Computed values

TeF⁻ + H dissociation channel of isolated TeHF⁻ / ωB97M-V//ωB97X-D3(BJ) (remark: not checked against measurements) / ΔE_diss(0 K): 1.66 eV
the gas-phase dissociation Si(nPr)Cl⁻ → Si(nPr) + Cl⁻ / ωB97M-V//ωB97X-D3(BJ) (remark: not checked against measurements) / ΔE_diss(0 K): 1.87 eV